transition-state theory on HSE06-D3(BJ)//r²SCAN+rVV10 predicts that bis(ethylbenzene)molybdenum adsorbed on a full inhibitor layer of (dimethylamino)trimethylsilane (bound by SiMe3(NMe2) + H* → SiC3H9* + C2H7N; 2.7 per nm²), less one molecule per cell, on non-crystalline Al2O3 with 7.2 surface OH groups per square nanometer (1.11 nm² periodic slab model) (remark: not checked against measurements; crowded by its periodic images; one patch of a glass that a learned potential made; the slab has a lower form; with estimated vibrations) has an Arrhenius desorption activation energy of the intact molecule at 250 °C of 0.94 eV, a log10 of the molecular desorption rate constant in s⁻¹ at 150 °C of 7.2, a log10 of the molecular desorption rate constant in s⁻¹ at 250 °C of 9.4 and a log10 of the molecular desorption rate constant in s⁻¹ at 350 °C of 10.8.
transition-state theory on optB88-vdW//r²SCAN+rVV10 gives octylphosphonic acid adsorbed on clean W(110) (1.48 nm² periodic slab model) (remark: not checked against measurements; crowded by its periodic images) an Arrhenius desorption activation energy of the intact molecule at 250 °C of 2.32 eV, a log10 of the molecular desorption rate constant in s⁻¹ at 150 °C of -6.7, a log10 of the molecular desorption rate constant in s⁻¹ at 250 °C of -1.4, a log10 of the molecular desorption rate constant in s⁻¹ at 350 °C of 2.2 and a log10 of the molecular desorption rate constant in s⁻¹ at 450 °C of 4.7.
transition-state theory on HSE06-D3(BJ)//r²SCAN+rVV10 gives (cyclopentadienyl)tris(dimethylamido)hafnium adsorbed on a full inhibitor layer of acetic acid (bound by AcOH + NH2* → C2H3O2* + NH3; 4.3 per nm²) on a-Si3N4 slab terminated by NH2 (4.3 nm⁻²) and NH (4.3 nm⁻²) (1.16 nm² periodic slab model) (remark: not checked against measurements; one patch of a glass that a learned potential made; the slab has a lower form; with estimated vibrations) an Arrhenius desorption activation energy of the intact molecule at 250 °C of 0.79 eV, a log10 of the molecular desorption rate constant in s⁻¹ at 150 °C of 9.7, a log10 of the molecular desorption rate constant in s⁻¹ at 250 °C of 11.5 and a log10 of the molecular desorption rate constant in s⁻¹ at 350 °C of 12.7.
transition-state theory on r²SCAN+rVV10 predicts that (cyclopentadienyl)tris(dimethylamido)hafnium adsorbed on a full inhibitor layer of pivalic acid (bound by tBuCOOH + OH* → C5H9O2* + H2O; 2.8 per nm²) on non-crystalline SiO2 with 4.1 surface OH groups per square nanometer (1.45 nm² periodic slab model) (remark: not checked against measurements; one patch of a glass that a learned potential made; the slab has a lower form; with estimated vibrations) has an Arrhenius desorption activation energy of the intact molecule at 250 °C of 0.78 eV, a log10 of the desorption prefactor of the molecularly adsorbed species in s⁻¹ at 250 °C of 19.1, a log10 of the molecular desorption rate constant in s⁻¹ at 150 °C of 9.8, a log10 of the molecular desorption rate constant in s⁻¹ at 250 °C of 11.6 and a log10 of the molecular desorption rate constant in s⁻¹ at 350 °C of 12.8.
transition-state theory on rev-vdW-DF2//r²SCAN+rVV10 predicts that (cyclopentadienyl)tris(dimethylamido)hafnium adsorbed on a full inhibitor layer of (dimethylamino)trimethylsilane (bound by SiMe3(NMe2) → SiC5H14N* + ½ H2; 1.9 per nm²), less one molecule per cell, on bare Ru(0001) (1.57 nm² cell) (remark: not checked against measurements; with estimated vibrations) has an Arrhenius desorption activation energy of the intact molecule at 250 °C of 1.78 eV, a log10 of the molecular desorption rate constant in s⁻¹ at 150 °C of 2.6, a log10 of the molecular desorption rate constant in s⁻¹ at 250 °C of 6.7 and a log10 of the molecular desorption rate constant in s⁻¹ at 350 °C of 9.4.